Simulation summary

CuS in P63mc / HSE06 hybrid DFT / average DOS within approximately ±0.2 eV of the Fermi level 0.588 states/eV per atom / Fermi velocity averaged over the Fermi surface 5.455 10⁵ m/s
BaAgAl₂ in R-3m, No. 166 / HISS / average DOS within approximately ±0.2 eV of the Fermi level 0.621 states/eV per atom / Fermi velocity averaged over the Fermi surface 4.777 10⁵ m/s
MgZr4InC2 in P-6m2 / DFT (PBEsol) / average DOS within approximately ±0.2 eV of the Fermi level 0.608 states/eV per atom
Al₅P₄Sb in R3m, No. 160, under uniaxial strain of +1.5% in the [0001] direction, other dimensions fixed / DFT (PBEsol) / average DOS within approximately ±0.2 eV of the Fermi level 0.065 states/eV per atom / total energy per atom referenced to zero strain 2.222 meV per atom / uniaxial stress (tension positive) 2.214 GPa
In4AlN3As2 in Cm, on the lattice of In4AlN3P2 / HISS / average DOS within approximately ±0.2 eV of the Fermi level 0.028 states/eV per atom
Sn₂GePb₅ in Amm2, No. 38 / rev-vdW-DF2 / average DOS within approximately ±0.2 eV of the Fermi level 0.238 states/eV per atom
Sc₂Rh₄ZnAl in R-3m, No. 166 / HSEsol / average DOS within approximately ±0.2 eV of the Fermi level 0.253 states/eV per atom
Mn₈Sn in I4/mmm, No. 139, uniaxial strain ε = -1% along [001] / optB86b-vdW / average DOS within approximately ±0.2 eV of the Fermi level 1.178 states/eV per atom